DFT results

With DFT-r2SCAN, we obtain for Pb₂NbTi₃C₂ [P3m1, No. 156] a formation energy from the elements of -0.6 eV/atom.

With DFT-r2SCAN, we obtain for GaSr₃N₃ [P6₃/m, No. 176] a formation energy from the elements of -0.8 eV/atom.

Calculations on ilmenite-type MnGeO3 [R-3] with r2SCAN+U yield a formation energy from the elements of -2.0 eV/atom.

Calculations on PdCa₁₇Ba₉O₂₇ [P3m1, No. 156] with DFT-PBEsol yield a formation energy from the elements of -2.7 eV/atom.

Calculations on strontium gallate (SrGa₂O₄) [P6₃22, No. 182] with r2SCAN+rVV10 yield a formation energy from the elements of -2.4 eV/atom.

Calculations on Pd₆MnSb [P4/mmm, No. 123] with DFT-r2SCAN yield a formation energy from the elements of -0.4 eV/atom.

With DFT-r2SCAN, we obtain for Sr₂F₅ [Ibam, No. 72] a formation energy from the elements of -3.6 eV/atom.

With DFT-r2SCAN, we obtain for GaNi₃Ge₂ [P6/mmm, No. 191] a formation energy from the elements of -0.3 eV/atom.

Calculations on HgCuTe₂ [I4̄2d, No. 122] with HSE06+D3 yield a formation energy from the elements of 0.0 eV/atom.

With r2SCAN+rVV10, we obtain for ordered Sb₂Se₂.₂₅S₀.₇₅ [P1̄, No. 2] a formation energy from the elements of -0.3 eV/atom.

With r2SCAN+rVV10, we obtain for InScTe₃ [R3m, No. 160] a formation energy from the elements of -0.9 eV/atom.

With DFT-HSE06, we obtain for Li₂BaMgP₂O₈ [P3̄, No. 147] a formation energy from the elements of -2.7 eV/atom.

With r2SCAN+U, we obtain for MgMo₂O₁₀P₂ [P1, No. 1] a formation energy from the elements of -2.4 eV/atom.

With r2SCAN+rVV10, we obtain for SnCu₂Te₂S [Imm2, No. 44] a formation energy from the elements of -0.2 eV/atom.

With optB86b-vdW, we obtain for BeZnSi₂N₄ [I4̄, No. 82] a formation energy from the elements of -1.1 eV/atom.

With r2SCAN+U+rVV10, we obtain for gallium vanadate (GaVO₄) [Cmcm, No. 63] a formation energy from the elements of -2.2 eV/atom.